formula & symmetry & functional & result & observed \\
\hline
Fr$_2$Al$_2$As$_2$O$_7$ & Imm2 & r²SCAN shifted to the HSE06 gap & refractive index n along [100] at λ = 589 nm 1.76; refractive index at 589 nm for light polarized along b 1.72; n$_c$(589 nm) 1.76 & - \\
C$_{14}$H$_{12}$F$_2$MnO$_6$ & P2$_1$/c & r²SCAN+rVV10 & net magnetic moment μ 0.0 Bohr magnetons per atom & - \\
Sr$_2$PdAu$_3$Al$_4$ & P$\bar{4}$m2 & r²SCAN & hyperbolic window width 0.00 eV; mean imaginary dielectric constant ε₂ due to interband transitions at wavelengths of 800 to 2500 nm 43 & - \\
Zr6MoIr5 & Cmmm & r²SCAN & volume-normalised absorption cross-section of a small spherical particle in water over 400–700 nm 12 μm²/μm³; volume-normalised absorption cross-section of a small spherical particle in water over 700–1350 nm 5.5 μm²/μm³ & - \\
Ti$_5$Mn$_4$Ag & P4/mmm & r²SCAN & atomic volume 14 Å3/atom & - \\
Y$_2$IrGa$_3$ & P6$_3$/mmc & r²SCAN & imaginary part of the interband dielectric function at 3 eV 16; imaginary part of the interband dielectric function at 5 eV 9.4 & - \\
La6Ir2Se3S & C2/m & r²SCAN+rVV10 & real part of the dielectric function at 633 nm 5.5; Im(ε) at 633 nm 2.8 & - \\
aluminum phosphate (AlPO$_4$) & I$\bar{4}$ & HSE06 & calculated E$_g$^dir 7.64 eV; calculated band-gap energy (incl. SOC) 7.64 eV & AlPO4 (phase not stated): optical gap = 8.1 eV \\
Ba$_3$Cr$_2$NpO$_9$ & P$\bar{3}$m1 & r²SCAN+U & n(Ba 5p) per atom summed over filled states 5.9; occupied Ba 5p band center relative to the valence band maximum -11.12 eV; n(Cr 3d) per atom summed over filled states 4.1; occupied Cr 3d band center relative to the valence band maximum -2.25 eV; n(Np 6d) per atom summed over filled states 1.8; occupied Np 6d band center relative to the valence band maximum -4.25 eV & - \\
NiAuSn2 & P-3m1 & r²SCAN & n(Ni 3d) per atom summed over filled states 8.9; nickel 3d band centre (filled states only, Fermi level at zero) -1.99 eV; n(Au 5d) per atom summed over filled states 9.6; gold 5d band centre (filled states only, Fermi level at zero) -5.26 eV; n(Sn 5s) per atom summed over filled states 1.6; tin 5s band centre (filled states only, Fermi level at zero) -7.51 eV & - \\
Ca$_2$Pd$_5$Ge$_2$ & P4/mmm & r²SCAN & N_3d(E$_F$) of Ca in states/(eV·Ca atom) 0.33; N_4d(E$_F$) of Pd in states/(eV·Pd atom) 0.26; N_4s(E$_F$) of Ge in states/(eV·Ge atom) 0.060; N_4p(E$_F$) of Ge in states/(eV·Ge atom) 0.64 & - \\
MnFe(PO$_4$)$_2$ & Pmn2$_1$ & r²SCAN+U & calculated E$_g$^dir 1.60 eV & - \\